Q: What does r2SCAN give for Co on the Al site at the coincidence interface between CoAl(110) and Si-terminated 3C-SiC(111) (one antisite atom per 0.90 nm², matched at 8:11 surface cells, rotated by 12.4°, SiC strained by 3.1% and -3.3%) (remark: not checked against measurements; an idealized interface, with no sites tried inside the SiC; the host has moments that may be an artifact; the interface was relaxed in a higher electronic state)?
A: The fracture-surface segregation energy of an antisite atom in CoAl, from a bulk substitutional site to the CoAl fracture surface, negative if bound is -0.40 eV.